| crystal | case | functional | remark | result |
|---|---|---|---|---|
| free-standing (100) slab of tetragonal (P42/nmc) ZrO2 with 8 cation layers | indexed on a 3.6 × 3.6 × 5.2 Å cell, with 1 NH3 taken up on each face per 37 Å² cell | one-shot HSE06 on r2SCAN+rVV10 orbitals and geometries | not checked against measurements; it may have no barrier to the lower form; sensitive to the arrangement of H; only metastable; the k-mesh can miss a band edge | electron affinity from the bulk CBM, averaged over both surfaces 1.26 eV |
| free-standing (010) slab of polar orthorhombic (Pca21) Hf0.5Zr0.5O2 with 6 cation layers | polar axis c, Hf and Zr in alternate planes, with 2 × (O added as a peroxide) on each face per 27 Å² cell | HSE06 on r2SCAN+rVV10 geometries | not checked against measurements; the k-mesh can miss a band edge | electron affinity E_ea of the termination with the higher vacuum energy, using the bulk conduction band edge 4.56 eV; bulk-based EA of the surface with the lower E_vac 3.26 eV |